Computed values

Task: estimate the r²SCAN result for monoclinic AgAuO<sub>2</sub> [P2<sub>1</sub>/c].
Answer: κ<sub>L</sub> along the highest-κ direction at 300 K (r2SCAN, BTE) 8.99 W/(m K)

Task: estimate the r²SCAN result for tetragonal Cd<sub>2</sub>SnSiP<sub>4</sub> [I-4] (temperature: 300).
Answer: κ<sub>L</sub> along the highest-κ direction at 300 K (r2SCAN, BTE) 12.59 W/(m K), Tr(κ<sub>L</sub>)/3 of the isotopically pure material at 300 K (BTE, r2SCAN functional) 12.40 W/(m K), fractional four-phonon contribution to the inverse lifetime of heat-carrying phonons at 300 K from Boltzmann transport theory at the r2SCAN level 11.5 %, Λ<sub>50</sub> at 300 K (phonon BTE, r2SCAN) 409.1 nm, aa component of the lattice thermal conductivity tensor at 300 K (BTE with r2SCAN force constants) 12.59 W/(m K) and lattice thermal conductivity along the b axis at 300 K (BTE, r2SCAN) 12.59 W/(m K)

Q: What does r²SCAN give for GaAlP2 [P-4m2]?
A: The κ<sub>L</sub> along the highest-κ direction at 300 K (r2SCAN, BTE) is 57.20 W/(m K) and the r2SCAN gain in phonon thermal conductivity at 300 K with all elements monoisotopic is 2.8 %.

Task: estimate the r²SCAN result for rhombohedral Mg<sub>4</sub>ZnSe<sub>5</sub> [R3m].
Answer: κ<sub>L</sub> along the highest-κ direction at 300 K (r2SCAN, BTE) 15.53 W/(m K)

Q: What does r2SCAN+rVV10 give for zinc-blende GeSi?
A: The κ<sub>L</sub> along the highest-κ direction at 300 K (r2SCAN, BTE) is 135.95 W/(m K) and the gain in phonon thermal conductivity at 300 K on removing isotope scattering (r2SCAN with a dispersion correction) is 49.2 %.

Q: What does r²SCAN give for orthorhombic ThRu<sub>2</sub>P<sub>2</sub> [Pnma]?
A: The κ<sub>L</sub> along the highest-κ direction at 300 K (r2SCAN, BTE) is 10.95 W/(m K).

Task: estimate the r²SCAN result for GePN3 [Cc] (temperature: 300).
Answer: κ<sub>L</sub> along the highest-κ direction at 300 K (r2SCAN, BTE) 57.80 W/(m K), Tr(κ<sub>L</sub>)/3 of the isotopically pure material at 300 K (BTE, r2SCAN functional) 53.51 W/(m K), fractional four-phonon contribution to the inverse lifetime of heat-carrying phonons at 300 K from Boltzmann transport theory at the r2SCAN level 3.8 %, Λ<sub>50</sub> at 300 K (phonon BTE, r2SCAN) 341.2 nm, aa component of the lattice thermal conductivity tensor at 300 K (BTE with r2SCAN force constants) 44.16 W/(m K) and lattice thermal conductivity along the b axis at 300 K (BTE, r2SCAN) 51.41 W/(m K)

Task: estimate the r²SCAN result for beta-Lu<sub>2</sub>Si<sub>2</sub>O<sub>7</sub>.
Answer: κ<sub>L</sub> along the highest-κ direction at 300 K (r2SCAN, BTE) 11.28 W/(m K)

Task: estimate the r²SCAN result for orthorhombic MgBe<sub>2</sub>Se<sub>3</sub> [Cmc2<sub>1</sub>] (temperature: 300, grain: 20).
Answer: κ<sub>L</sub> along the highest-κ direction at 300 K (r2SCAN, BTE) 21.29 W/(m K), Tr(κ<sub>L</sub>)/3 of the isotopically pure material at 300 K (BTE, r2SCAN functional) 22.58 W/(m K), fractional four-phonon contribution to the inverse lifetime of heat-carrying phonons at 300 K from Boltzmann transport theory at the r2SCAN level 6.3 %, Λ<sub>50</sub> at 300 K (phonon BTE, r2SCAN) 185.1 nm, aa component of the lattice thermal conductivity tensor at 300 K (BTE with r2SCAN force constants) 18.48 W/(m K) and lattice thermal conductivity along the b axis at 300 K (BTE, r2SCAN) 20.94 W/(m K)

Q: What does r2SCAN+rVV10 give for Lu2MgSe4 [Fd-3m]?
A: The κ<sub>L</sub> along the highest-κ direction at 300 K (r2SCAN, BTE) is 5.60 W/(m K).

Q: What does r2SCAN+rVV10 give for SrTh2Te5 [I4/mcm]?
A: The κ<sub>L</sub> along the highest-κ direction at 300 K (r2SCAN, BTE) is 0.70 W/(m K).

Task: estimate the r2SCAN+rVV10 result for rhombohedral Mg<sub>4</sub>ZnTe<sub>5</sub> [R3m].
Answer: κ<sub>L</sub> along the highest-κ direction at 300 K (r2SCAN, BTE) 9.13 W/(m K)

Q: What does r²SCAN give for ZnAlSbTe [Pmn21] (temperature: 300)?
A: The κ<sub>L</sub> along the highest-κ direction at 300 K (r2SCAN, BTE) is 14.99 W/(m K), the Tr(κ<sub>L</sub>)/3 of the isotopically pure material at 300 K (BTE, r2SCAN functional) is 14.73 W/(m K), the fractional four-phonon contribution to the inverse lifetime of heat-carrying phonons at 300 K from Boltzmann transport theory at the r2SCAN level is 14.1 %, the Λ<sub>50</sub> at 300 K (phonon BTE, r2SCAN) is 202.2 nm, the aa component of the lattice thermal conductivity tensor at 300 K (BTE with r2SCAN force constants) is 14.99 W/(m K) and the lattice thermal conductivity along the b axis at 300 K (BTE, r2SCAN) is 14.12 W/(m K).

Q: What does r2SCAN+rVV10 give for Cu2SiS3 [Cmc21]?
A: The κ<sub>L</sub> along the highest-κ direction at 300 K (r2SCAN, BTE) is 6.97 W/(m K).

Task: estimate the r²SCAN result for Al5Sb3Te3 [Cm] (temperature: 300).
Answer: κ<sub>L</sub> along the highest-κ direction at 300 K (r2SCAN, BTE) 11.99 W/(m K), Tr(κ<sub>L</sub>)/3 of the isotopically pure material at 300 K (BTE, r2SCAN functional) 8.04 W/(m K), fractional four-phonon contribution to the inverse lifetime of heat-carrying phonons at 300 K from Boltzmann transport theory at the r2SCAN level 16.4 %, Λ<sub>50</sub> at 300 K (phonon BTE, r2SCAN) 49.7 nm, aa component of the lattice thermal conductivity tensor at 300 K (BTE with r2SCAN force constants) 4.42 W/(m K) and lattice thermal conductivity along the b axis at 300 K (BTE, r2SCAN) 11.99 W/(m K)

Task: estimate the r2SCAN+D4 result for alpha-GeSe [Pnma].
Answer: κ<sub>L</sub> along the highest-κ direction at 300 K (r2SCAN, BTE) 9.37 W/(m K)

Task: estimate the r2SCAN+D4 result for orthorhombic ZrGeTe<sub>4</sub> [Cmc2<sub>1</sub>].
Answer: κ<sub>L</sub> along the highest-κ direction at 300 K (r2SCAN, BTE) 7.61 W/(m K)

Q: What does r²SCAN give for monoclinic MgBe<sub>2</sub>Te<sub>3</sub> [Cc]?
A: The κ<sub>L</sub> along the highest-κ direction at 300 K (r2SCAN, BTE) is 15.81 W/(m K).

Task: estimate the r2SCAN+rVV10 result for triclinic Ta<sub>2</sub>S<sub>9</sub> [P-1].
Answer: κ<sub>L</sub> along the highest-κ direction at 300 K (r2SCAN, BTE) 7.00 W/(m K)

Task: estimate the r2SCAN+rVV10 result for tetragonal MgZnS<sub>2</sub> [P-4m2].
Answer: κ<sub>L</sub> along the highest-κ direction at 300 K (r2SCAN, BTE) 19.18 W/(m K) and gain in phonon thermal conductivity at 300 K on removing isotope scattering (r2SCAN with a dispersion correction) 5.1 %

Task: estimate the r²SCAN result for olivine-type Ca<sub>2</sub>SiSe<sub>4</sub>.
Answer: κ<sub>L</sub> along the highest-κ direction at 300 K (r2SCAN, BTE) 3.10 W/(m K)

Q: What does r²SCAN give for Zn5Se4S [I-4] (temperature: 300)?
A: The κ<sub>L</sub> along the highest-κ direction at 300 K (r2SCAN, BTE) is 16.10 W/(m K), the Tr(κ<sub>L</sub>)/3 of the isotopically pure material at 300 K (BTE, r2SCAN functional) is 16.46 W/(m K), the fractional four-phonon contribution to the inverse lifetime of heat-carrying phonons at 300 K from Boltzmann transport theory at the r2SCAN level is 12.8 %, the Λ<sub>50</sub> at 300 K (phonon BTE, r2SCAN) is 253.4 nm, the aa component of the lattice thermal conductivity tensor at 300 K (BTE with r2SCAN force constants) is 16.10 W/(m K) and the lattice thermal conductivity along the b axis at 300 K (BTE, r2SCAN) is 16.10 W/(m K).

Q: What does r²SCAN give for monoclinic CaGa<sub>4</sub>O<sub>7</sub> [C2/c]?
A: The κ<sub>L</sub> along the highest-κ direction at 300 K (r2SCAN, BTE) is 9.57 W/(m K).

Q: What does r²SCAN give for trigonal NaGeIO<sub>6</sub> [P312]?
A: The κ<sub>L</sub> along the highest-κ direction at 300 K (r2SCAN, BTE) is 15.82 W/(m K).

Task: estimate the r²SCAN result for monoclinic PbZrO<sub>4</sub> [P2/c] (temperature: 300, grain: 20).
Answer: κ<sub>L</sub> along the highest-κ direction at 300 K (r2SCAN, BTE) 10.50 W/(m K), Tr(κ<sub>L</sub>)/3 of the isotopically pure material at 300 K (BTE, r2SCAN functional) 8.98 W/(m K), fractional four-phonon contribution to the inverse lifetime of heat-carrying phonons at 300 K from Boltzmann transport theory at the r2SCAN level 3.5 %, Λ<sub>50</sub> at 300 K (phonon BTE, r2SCAN) 46.2 nm, aa component of the lattice thermal conductivity tensor at 300 K (BTE with r2SCAN force constants) 9.84 W/(m K) and lattice thermal conductivity along the b axis at 300 K (BTE, r2SCAN) 6.99 W/(m K)

Q: What does r²SCAN give for rhombohedral SrSiO<sub>3</sub> [R-3m]?
A: The κ<sub>L</sub> along the highest-κ direction at 300 K (r2SCAN, BTE) is 9.11 W/(m K).

Q: What does r²SCAN give for monoclinic LaPO<sub>4</sub>?
A: The κ<sub>L</sub> along the highest-κ direction at 300 K (r2SCAN, BTE) is 4.33 W/(m K).

Task: estimate the r²SCAN result for orthorhombic HgGeN<sub>2</sub> [Pna2<sub>1</sub>].
Answer: κ<sub>L</sub> along the highest-κ direction at 300 K (r2SCAN, BTE) 4.54 W/(m K)

Task: estimate the r²SCAN result for rhombohedral Sc<sub>6</sub>WO<sub>12</sub> [R-3].
Answer: κ<sub>L</sub> along the highest-κ direction at 300 K (r2SCAN, BTE) 7.03 W/(m K)

Q: What does r²SCAN give for ZrCuSiAs-type LaZnAsO?
A: The κ<sub>L</sub> along the highest-κ direction at 300 K (r2SCAN, BTE) is 7.63 W/(m K) and the r2SCAN gain in phonon thermal conductivity at 300 K with all elements monoisotopic is 0.7 %.

Task: estimate the r²SCAN result for chalcopyrite CuGaS2 [I-42d].
Answer: κ<sub>L</sub> along the highest-κ direction at 300 K (r2SCAN, BTE) 12.10 W/(m K)

Task: estimate the r²SCAN result for orthorhombic MgCd<sub>2</sub>ZnO<sub>4</sub> [Imma].
Answer: κ<sub>L</sub> along the highest-κ direction at 300 K (r2SCAN, BTE) 5.31 W/(m K)